{"formula": "Pd4Cu5Au2", "sg": "C2/m", "xc": "DFT (r2SCAN)", "plasma frequency [eV]": 5.57, "root mean square (RMS) electron velocity on the Fermi surface [×10⁵ m/s]": 6.87, "product of resistivity and mean free path [×10⁻¹⁶ Ω m²]": 11.9, "minimum plasma frequency [eV]": 5.04, "largest principal value of ωp [eV]": 5.95, "resistivity–mean free path product along the best axis [×10⁻¹⁶ Ω m²]": 11.1}
{"formula": "monoclinic intermetallic Fe5Ga", "sg": "C2/m, no. 12", "xc": "DFT (r2SCAN)", "plasma frequency [eV]": 5.65, "root mean square (RMS) electron velocity on the Fermi surface [×10⁵ m/s]": 5.63, "product of resistivity and mean free path [×10⁻¹⁶ Ω m²]": 9.95, "minimum plasma frequency [eV]": 5.29, "largest principal value of ωp [eV]": 5.88, "resistivity–mean free path product along the best axis [×10⁻¹⁶ Ω m²]": 9.33}
{"formula": "CaAlSi", "sg": "I41md", "xc": "DFT (r2SCAN)", "plasma frequency [eV]": 4.01, "root mean square (RMS) electron velocity on the Fermi surface [×10⁵ m/s]": 6.23, "product of resistivity and mean free path [×10⁻¹⁶ Ω m²]": 19.7, "minimum plasma frequency [eV]": 3.60, "largest principal value of ωp [eV]": 4.20, "resistivity–mean free path product along the best axis [×10⁻¹⁶ Ω m²]": 18.5}
{"formula": "tetragonal intermetallic RuZnSn4", "sg": "I4/mcm, no. 140", "xc": "DFT (r2SCAN)", "plasma frequency [eV]": 2.16, "root mean square (RMS) electron velocity on the Fermi surface [×10⁵ m/s]": 3.86, "product of resistivity and mean free path [×10⁻¹⁶ Ω m²]": 47.7, "minimum plasma frequency [eV]": 1.80, "largest principal value of ωp [eV]": 2.75, "resistivity–mean free path product along the best axis [×10⁻¹⁶ Ω m²]": 30.4}
{"formula": "Y2Pd2Si3", "sg": "Cmcm", "xc": "DFT (r2SCAN)", "plasma frequency [eV]": 2.65, "root mean square (RMS) electron velocity on the Fermi surface [×10⁵ m/s]": 3.43, "product of resistivity and mean free path [×10⁻¹⁶ Ω m²]": 27.2, "minimum plasma frequency [eV]": 2.03, "largest principal value of ωp [eV]": 3.45, "resistivity–mean free path product along the best axis [×10⁻¹⁶ Ω m²]": 17.2}
{"formula": "orthorhombic intermetallic La12Ga5Sn", "sg": "Immm, no. 71", "xc": "DFT (r2SCAN)", "plasma frequency [eV]": 1.23, "root mean square (RMS) electron velocity on the Fermi surface [×10⁵ m/s]": 1.50, "product of resistivity and mean free path [×10⁻¹⁶ Ω m²]": 53.3, "minimum plasma frequency [eV]": 1.06, "largest principal value of ωp [eV]": 1.44, "resistivity–mean free path product along the best axis [×10⁻¹⁶ Ω m²]": 41.3}
{"formula": "trigonal intermetallic ScMgPd2Ga2", "sg": "P-3m1, no. 164", "xc": "DFT (r2SCAN)", "plasma frequency [eV]": 6.18, "root mean square (RMS) electron velocity on the Fermi surface [×10⁵ m/s]": 7.43, "product of resistivity and mean free path [×10⁻¹⁶ Ω m²]": 9.90, "minimum plasma frequency [eV]": 6.17, "largest principal value of ωp [eV]": 6.20, "resistivity–mean free path product along the best axis [×10⁻¹⁶ Ω m²]": 9.76}
{"formula": "monoclinic chromium hafnium telluride CrHfTe4", "sg": "P2/m, no. 10", "xc": "r2SCAN+rVV10", "plasma frequency [eV]": 3.13, "root mean square (RMS) electron velocity on the Fermi surface [×10⁵ m/s]": 5.47, "product of resistivity and mean free path [×10⁻¹⁶ Ω m²]": 29.4, "minimum plasma frequency [eV]": 2.45, "largest principal value of ωp [eV]": 3.64, "resistivity–mean free path product along the best axis [×10⁻¹⁶ Ω m²]": 22.2}
{"formula": "tetragonal intermetallic Y2CuAg", "sg": "P4/mmm, no. 123", "xc": "DFT (r2SCAN)", "plasma frequency [eV]": 5.08, "root mean square (RMS) electron velocity on the Fermi surface [×10⁵ m/s]": 6.33, "product of resistivity and mean free path [×10⁻¹⁶ Ω m²]": 12.4, "minimum plasma frequency [eV]": 5.03, "largest principal value of ωp [eV]": 5.18, "resistivity–mean free path product along the best axis [×10⁻¹⁶ Ω m²]": 11.6}
{"formula": "tetragonal intermetallic Sc2RhGa", "sg": "P4/mmm, no. 123", "xc": "DFT (r2SCAN)", "plasma frequency [eV]": 4.64, "root mean square (RMS) electron velocity on the Fermi surface [×10⁵ m/s]": 5.27, "product of resistivity and mean free path [×10⁻¹⁶ Ω m²]": 12.8, "minimum plasma frequency [eV]": 4.57, "largest principal value of ωp [eV]": 4.79, "resistivity–mean free path product along the best axis [×10⁻¹⁶ Ω m²]": 12.7}
{"formula": "rhombohedral Sc8CP3Te4", "sg": "R-3m, no. 166", "xc": "DFT (r2SCAN)", "plasma frequency [eV]": 3.00, "root mean square (RMS) electron velocity on the Fermi surface [×10⁵ m/s]": 4.25, "product of resistivity and mean free path [×10⁻¹⁶ Ω m²]": 24.2, "minimum plasma frequency [eV]": 1.82, "largest principal value of ωp [eV]": 3.44, "resistivity–mean free path product along the best axis [×10⁻¹⁶ Ω m²]": 18.4}
{"formula": "tetragonal intermetallic LaIr2In7", "sg": "I4/mmm, no. 139", "xc": "DFT (r2SCAN)", "plasma frequency [eV]": 4.56, "root mean square (RMS) electron velocity on the Fermi surface [×10⁵ m/s]": 6.00, "product of resistivity and mean free path [×10⁻¹⁶ Ω m²]": 15.4, "minimum plasma frequency [eV]": 3.83, "largest principal value of ωp [eV]": 4.89, "resistivity–mean free path product along the best axis [×10⁻¹⁶ Ω m²]": 13.6}
{"formula": "tetragonal intermetallic Ti3Au2Al", "sg": "P4/mmm, no. 123", "xc": "DFT (r2SCAN)", "plasma frequency [eV]": 4.58, "root mean square (RMS) electron velocity on the Fermi surface [×10⁵ m/s]": 4.87, "product of resistivity and mean free path [×10⁻¹⁶ Ω m²]": 12.5, "minimum plasma frequency [eV]": 2.91, "largest principal value of ωp [eV]": 5.22, "resistivity–mean free path product along the best axis [×10⁻¹⁶ Ω m²]": 9.84}
{"formula": "tetragonal intermetallic CaScCu2", "sg": "P4/mmm, no. 123", "xc": "DFT (r2SCAN)", "plasma frequency [eV]": 5.08, "root mean square (RMS) electron velocity on the Fermi surface [×10⁵ m/s]": 4.99, "product of resistivity and mean free path [×10⁻¹⁶ Ω m²]": 9.92, "minimum plasma frequency [eV]": 4.41, "largest principal value of ωp [eV]": 5.39, "resistivity–mean free path product along the best axis [×10⁻¹⁶ Ω m²]": 9.19}
{"formula": "orthorhombic intermetallic CoRh3", "sg": "Imm2, no. 44", "xc": "DFT (r2SCAN)", "plasma frequency [eV]": 5.67, "root mean square (RMS) electron velocity on the Fermi surface [×10⁵ m/s]": 3.95, "product of resistivity and mean free path [×10⁻¹⁶ Ω m²]": 6.63, "minimum plasma frequency [eV]": 5.00, "largest principal value of ωp [eV]": 6.43, "resistivity–mean free path product along the best axis [×10⁻¹⁶ Ω m²]": 5.48}
{"formula": "rhombohedral intermetallic Ca2Mg3Pd", "sg": "R-3m, no. 166", "xc": "DFT (r2SCAN)", "plasma frequency [eV]": 5.07, "root mean square (RMS) electron velocity on the Fermi surface [×10⁵ m/s]": 6.50, "product of resistivity and mean free path [×10⁻¹⁶ Ω m²]": 13.9, "minimum plasma frequency [eV]": 4.99, "largest principal value of ωp [eV]": 5.12, "resistivity–mean free path product along the best axis [×10⁻¹⁶ Ω m²]": 13.5}
{"formula": "orthorhombic lanthanum gallium silicide La6Ga2Si", "sg": "Immm, no. 71", "xc": "DFT (r2SCAN)", "plasma frequency [eV]": 1.48, "root mean square (RMS) electron velocity on the Fermi surface [×10⁵ m/s]": 1.76, "product of resistivity and mean free path [×10⁻¹⁶ Ω m²]": 43.3, "minimum plasma frequency [eV]": 1.37, "largest principal value of ωp [eV]": 1.59, "resistivity–mean free path product along the best axis [×10⁻¹⁶ Ω m²]": 38.7}
{"formula": "tetragonal intermetallic MgHf2Ir2", "sg": "P4/mbm, no. 127", "xc": "DFT (r2SCAN)", "plasma frequency [eV]": 4.33, "root mean square (RMS) electron velocity on the Fermi surface [×10⁵ m/s]": 5.04, "product of resistivity and mean free path [×10⁻¹⁶ Ω m²]": 14.0, "minimum plasma frequency [eV]": 3.37, "largest principal value of ωp [eV]": 4.74, "resistivity–mean free path product along the best axis [×10⁻¹⁶ Ω m²]": 12.0}
{"formula": "rhombohedral hafnium zirconium nitride Hf2ZrN2", "sg": "R-3m, no. 166", "xc": "DFT (r2SCAN)", "plasma frequency [eV]": 3.41, "root mean square (RMS) electron velocity on the Fermi surface [×10⁵ m/s]": 4.90, "product of resistivity and mean free path [×10⁻¹⁶ Ω m²]": 21.3, "minimum plasma frequency [eV]": 3.00, "largest principal value of ωp [eV]": 4.11, "resistivity–mean free path product along the best axis [×10⁻¹⁶ Ω m²]": 16.3}
{"formula": "BaAu11Al", "sg": "C2/m", "xc": "DFT (r2SCAN)", "plasma frequency [eV]": 4.52, "root mean square (RMS) electron velocity on the Fermi surface [×10⁵ m/s]": 7.72, "product of resistivity and mean free path [×10⁻¹⁶ Ω m²]": 19.7, "minimum plasma frequency [eV]": 3.82, "largest principal value of ωp [eV]": 5.24, "resistivity–mean free path product along the best axis [×10⁻¹⁶ Ω m²]": 14.9}
{"formula": "orthorhombic intermetallic Ta6Cr5Ru", "sg": "Immm, no. 71", "xc": "DFT (r2SCAN)", "plasma frequency [eV]": 5.02, "root mean square (RMS) electron velocity on the Fermi surface [×10⁵ m/s]": 4.72, "product of resistivity and mean free path [×10⁻¹⁶ Ω m²]": 10.2, "minimum plasma frequency [eV]": 4.76, "largest principal value of ωp [eV]": 5.48, "resistivity–mean free path product along the best axis [×10⁻¹⁶ Ω m²]": 8.67}
{"formula": "orthorhombic NiSbAs", "sg": "Pmn21, no. 31", "xc": "DFT (r2SCAN)", "plasma frequency [eV]": 4.34, "root mean square (RMS) electron velocity on the Fermi surface [×10⁵ m/s]": 5.56, "product of resistivity and mean free path [×10⁻¹⁶ Ω m²]": 15.8, "minimum plasma frequency [eV]": 3.93, "largest principal value of ωp [eV]": 4.89, "resistivity–mean free path product along the best axis [×10⁻¹⁶ Ω m²]": 13.6}
{"formula": "orthorhombic intermetallic MgCoIn2", "sg": "Imm2, no. 44", "xc": "DFT (r2SCAN)", "plasma frequency [eV]": 3.60, "root mean square (RMS) electron velocity on the Fermi surface [×10⁵ m/s]": 4.73, "product of resistivity and mean free path [×10⁻¹⁶ Ω m²]": 19.3, "minimum plasma frequency [eV]": 2.71, "largest principal value of ωp [eV]": 4.00, "resistivity–mean free path product along the best axis [×10⁻¹⁶ Ω m²]": 14.9}
{"formula": "BaMgRhIn3", "sg": "Pmma", "xc": "DFT (r2SCAN)", "plasma frequency [eV]": 3.84, "root mean square (RMS) electron velocity on the Fermi surface [×10⁵ m/s]": 5.01, "product of resistivity and mean free path [×10⁻¹⁶ Ω m²]": 18.1, "minimum plasma frequency [eV]": 3.21, "largest principal value of ωp [eV]": 4.14, "resistivity–mean free path product along the best axis [×10⁻¹⁶ Ω m²]": 16.3}
{"formula": "monoclinic Na8I3Br4", "sg": "C2/m, no. 12", "xc": "r2SCAN+rVV10", "plasma frequency [eV]": 0.65, "root mean square (RMS) electron velocity on the Fermi surface [×10⁵ m/s]": 2.58, "product of resistivity and mean free path [×10⁻¹⁶ Ω m²]": 338, "minimum plasma frequency [eV]": 0.53, "largest principal value of ωp [eV]": 0.76, "resistivity–mean free path product along the best axis [×10⁻¹⁶ Ω m²]": 245}
{"formula": "triclinic intermetallic U4RuPt", "sg": "P1, no. 1", "xc": "DFT (r2SCAN)", "plasma frequency [eV]": 1.58, "root mean square (RMS) electron velocity on the Fermi surface [×10⁵ m/s]": 1.14, "product of resistivity and mean free path [×10⁻¹⁶ Ω m²]": 24.5, "minimum plasma frequency [eV]": 1.29, "largest principal value of ωp [eV]": 1.85, "resistivity–mean free path product along the best axis [×10⁻¹⁶ Ω m²]": 19.1}
{"formula": "La2Fe5C4", "sg": "Fmmm", "xc": "DFT (r2SCAN)", "plasma frequency [eV]": 2.56, "root mean square (RMS) electron velocity on the Fermi surface [×10⁵ m/s]": 2.25, "product of resistivity and mean free path [×10⁻¹⁶ Ω m²]": 18.7, "minimum plasma frequency [eV]": 2.46, "largest principal value of ωp [eV]": 2.75, "resistivity–mean free path product along the best axis [×10⁻¹⁶ Ω m²]": 17.9}
{"formula": "Ti6CrFe5", "sg": "Immm", "xc": "DFT (r2SCAN)", "plasma frequency [eV]": 3.92, "root mean square (RMS) electron velocity on the Fermi surface [×10⁵ m/s]": 3.74, "product of resistivity and mean free path [×10⁻¹⁶ Ω m²]": 13.0, "minimum plasma frequency [eV]": 3.76, "largest principal value of ωp [eV]": 4.08, "resistivity–mean free path product along the best axis [×10⁻¹⁶ Ω m²]": 11.6}
{"formula": "Ir4Pt", "sg": "I4/m", "xc": "DFT (r2SCAN)", "plasma frequency [eV]": 7.76, "root mean square (RMS) electron velocity on the Fermi surface [×10⁵ m/s]": 5.82, "product of resistivity and mean free path [×10⁻¹⁶ Ω m²]": 5.08, "minimum plasma frequency [eV]": 7.70, "largest principal value of ωp [eV]": 7.87, "resistivity–mean free path product along the best axis [×10⁻¹⁶ Ω m²]": 4.92}
{"formula": "monoclinic scandium palladium germanide Sc3PdGe3", "sg": "C2/m, no. 12", "xc": "DFT (r2SCAN)", "plasma frequency [eV]": 2.60, "root mean square (RMS) electron velocity on the Fermi surface [×10⁵ m/s]": 3.44, "product of resistivity and mean free path [×10⁻¹⁶ Ω m²]": 26.6, "minimum plasma frequency [eV]": 2.20, "largest principal value of ωp [eV]": 3.20, "resistivity–mean free path product along the best axis [×10⁻¹⁶ Ω m²]": 18.3}
{"formula": "tetragonal intermetallic TaIr3In2", "sg": "P4/mmm, no. 123", "xc": "DFT (r2SCAN)", "plasma frequency [eV]": 5.78, "root mean square (RMS) electron velocity on the Fermi surface [×10⁵ m/s]": 6.21, "product of resistivity and mean free path [×10⁻¹⁶ Ω m²]": 10.2, "minimum plasma frequency [eV]": 5.54, "largest principal value of ωp [eV]": 6.24, "resistivity–mean free path product along the best axis [×10⁻¹⁶ Ω m²]": 10.1}
{"formula": "orthorhombic intermetallic Ta2Co3Ni3", "sg": "Pmmm, no. 47", "xc": "DFT (r2SCAN)", "plasma frequency [eV]": 2.90, "root mean square (RMS) electron velocity on the Fermi surface [×10⁵ m/s]": 2.64, "product of resistivity and mean free path [×10⁻¹⁶ Ω m²]": 21.3, "minimum plasma frequency [eV]": 2.70, "largest principal value of ωp [eV]": 3.06, "resistivity–mean free path product along the best axis [×10⁻¹⁶ Ω m²]": 17.3}